crystal & system & theory & result \\
\hline
4H-SiC & complex of a vanadium-for-Si substitution and a S-for-C substitution, 4H, charge +1, spin 1, on quasi-cubic C and Si sites, C3v symmetry & PBEsol on HSE06 geometries & net spin on all the C atoms 0.17 electrons; net spin on all the S atoms 0.06 electrons; net spin on all the Si atoms 0.22 electrons; net spin on all the V atoms 1.56 electrons \\
cubic diamond (C) & vacancy–Ge complex (V$_{\mathrm{C}}$–Ge$_{\mathrm{C}}$), q = 0, S = 1, approximate D$_{3d}$ symmetry & HSE06 & net spin on all the C atoms 2.02 electrons; net spin on all the Ge atoms -0.02 electrons \\